Crystal; Space group; System; Method; Flat-lens zone efficiency at λ = 1550 nm [%]
ferroelectric LiNbO3; R3c; gap: HSE06, wavelength: 1550, pitch: 697, height: 775; Meep, on r²SCAN with the gap of HSE06; 36